{"compound": "amorphous SiO2 film surface with an areal OH density of 4.1/nm²", "system": "reaction O-[C3H9Si]* + Ru(EtCp)2 → O-Ru(EtCp)* + [C3H9Si]EtCp (Ru(EtCp)2 = bis(ethylcyclopentadienyl)ruthenium) at a full inhibitor layer of (dimethylamino)trimethylsilane (bound by SiMe3(NMe2) + H* → SiC3H9* + C2H7N; 2.8 per nm²), less one molecule per cell,, A = 1.45 nm² per cell", "method": "optB88-vdW//r2SCAN+rVV10", "remark": "not checked against measurements; a higher saddle may lie on the way; from a constrained structure, not a true saddle; one patch of a glass that a learned potential made; the slab has a lower form", "saddle-point energy relative to the isolated reactants [eV]": 2.83, "transition-state energy relative to the adsorbed state [eV]": 3.86}